Computed values

compound; system; functional; remark; result
bond-breaking step RhF6* → RhF5* + fluorine adatom on rhodium (111) with a preadsorbed CH3 density of 6.0 nm⁻²; 1.01 nm² cell; harmonic transition-state theory on rev-vdW-DF2; "this method missed its lab check on clean surfaces' barriers; the search may have missed a lower arrangement of the layer; may be too fast, as any rise to the separated fragments isn't counted"; "log10(k_f/s⁻¹) at 200 °C 6.3; log10(k_f/s⁻¹) at 300 °C 7.4; log10(k_f/s⁻¹) at 400 °C 8.2"
SiH(CH3)3* dissociation to SiH(CH3)2* + CH3* on CH3-precovered Ir(111) (7.8 CH3 nm⁻²); 1.03 nm² cell; harmonic transition-state theory on RPBE//rev-vdW-DF2; "only an estimate, as no saddle converged; may be too fast, as any rise to the separated fragments isn't counted; the reactant is unbound in this method, so this means little"; "log10(k_f/s⁻¹) at 200 °C -28.3; log10(k_f/s⁻¹) at 300 °C -21.5; log10(k_f/s⁻¹) at 400 °C -16.6"
reaction CpH* → (Cp)* + H* on Al-terminated D023-ZrAl3(110); -; harmonic transition-state theory on RPBE//rev-vdW-DF2; -; "log10(k_f/s⁻¹) at 200 °C 4.0; log10(k_f/s⁻¹) at 300 °C 5.6; log10(k_f/s⁻¹) at 400 °C 6.8; base-10 logarithm of the per-site reverse rate constant in s⁻¹ at 300 °C and unit coverages 2.2; log10 of the reaction probability per incident gas molecule at 300 °C -9.0"
HCOOH* → CHOH* + O* reaction on toluene-precovered (1.1 toluene/nm²) Mo(110); 1.75 nm² cell; harmonic transition-state theory on RPBE//rev-vdW-DF2; -; "log10(k_f/s⁻¹) at 200 °C 7.7; log10(k_f/s⁻¹) at 300 °C 8.7; log10(k_f/s⁻¹) at 400 °C 9.4; base-10 logarithm of the per-site reverse rate constant in s⁻¹ at 300 °C and unit coverages -2.1"
the reaction Hf(NH)Br4* → Hf(NH)Br3* + Br* on Hf/N-terminated HfN(100); -; harmonic transition-state theory on RPBE//rev-vdW-DF2; -; "log10(k_f/s⁻¹) at 200 °C 8.5; log10(k_f/s⁻¹) at 300 °C 9.2; log10(k_f/s⁻¹) at 400 °C 9.7; base-10 logarithm of the per-site reverse rate constant in s⁻¹ at 300 °C and unit coverages 3.6"
reaction Ru(tmm)(CO)3* → Ru(tmm)(CO)2* + CO* on Ru(10-15) precovered with 8.9 O per nm²; 1.69 nm² cell, tmm: trimethylenemethane; harmonic transition-state theory on r²SCAN+rVV10//rev-vdW-DF2; "the same calculation in rev-vdW-DF2 missed its lab check on clean surfaces' barriers; the layer rearranges into a higher form than its reference, and a lower one may exist; an adsorbed state may be short-lived; the layer has a lower arrangement that the search missed; the barrier may be far too high, as the path may not begin at the reactant's lowest pose; the search may have missed a lower arrangement of the layer; may be too fast, as any rise to the separated fragments isn't counted"; "log10(k_f/s⁻¹) at 200 °C 7.2; log10(k_f/s⁻¹) at 300 °C 8.2; log10(k_f/s⁻¹) at 400 °C 8.9"
SiH dissociation step on Co/Si-terminated CoSi2(110) (SiH(a) → H(a) + Si(a)); -; harmonic transition-state theory on RPBE//rev-vdW-DF2; -; "log10(k_f/s⁻¹) at 200 °C 6.4; log10(k_f/s⁻¹) at 300 °C 7.6; log10(k_f/s⁻¹) at 400 °C 8.5; base-10 logarithm of the per-site reverse rate constant in s⁻¹ at 300 °C and unit coverages 11.2"
CCHCC* dissociation to CCCC* + H* on the RuAl(110) surface exposing both Al and Ru; -; harmonic transition-state theory on rev-vdW-DF2; this method missed its lab check on barriers; "log10(k_f/s⁻¹) at 200 °C 2.6; log10(k_f/s⁻¹) at 300 °C 4.4; log10(k_f/s⁻¹) at 400 °C 5.7; base-10 logarithm of the per-site reverse rate constant in s⁻¹ at 300 °C and unit coverages 5.0"
reaction Al(CH3CH(CH2)CH3)(Cp)* → Al(Cp)* + CH3CH(CH2)CH3* on Al/Cu-terminated η2-CuAl(001) (axes b < c < a); -; harmonic transition-state theory on optB88-vdW//rev-vdW-DF2; the same calculation in rev-vdW-DF2 missed its lab check on barriers; "log10(k_f/s⁻¹) at 200 °C 8.1; log10(k_f/s⁻¹) at 300 °C 8.9; log10(k_f/s⁻¹) at 400 °C 9.5; base-10 logarithm of the per-site reverse rate constant in s⁻¹ at 300 °C and unit coverages 6.4"